DFT results

AM05 run on Ta3Mo (P4/mmm) finished: density of states within about 0.4 eV of the Fermi level = 1.010 states/eV per atom
DFT (PBE) run on ZnCr2O4 (I41/amd), F substituting for O, 1 in 16 (remark: doubtful: the moment doesn't fit the electron count, so bands are partly filled on this k-mesh) finished: calculated widest gap near the Fermi level = 0.972 eV, calculated gap between filled and empty levels = 0.000 eV
DFT (PBEsol) run on ilmenite-type MgSnO3 (R-3) finished: highest zone-centre vibration of the computed cell = 614.4 cm⁻¹
DFT (PBEsol) run on Pb4SnSe5(110) surface (I4/mmm), d_slab = 9.1 Å finished: ionization potential = 4.31 eV